Simulation summary

DFT-r2SCAN predicts that P_Rh at the Σ3 (111)[1-10] STGB in CsCl-type RhAl (most stable site, one solute atom per 0.61 nm²) has a r_min(P–Rh) measured from the solute of 2.34 Å, a r_min(P–Al) measured from the solute of 2.58 Å and a volume of the Voronoi polyhedron around the P solute of 14.3 Å3.
DFT-r2SCAN gives interfacial P in the Rh(111)/N-TiN(111) coincidence interface (N-terminated TiN) (most stable site, one solute atom per 1.00 nm², matched at 16:13 surface cells, rotated by 13.9°, TiN strained by -0.4% and -0.4%) (remark: an idealized interface, with no sites tried inside the TiN) a r_min(P–Rh) measured from the solute of 2.32 Å, a r_min(P–N) measured from the solute of 2.85 Å, a Q_Bader(P solute) of 0.17 e and a volume of the Voronoi polyhedron around the P solute of 12.4 Å3.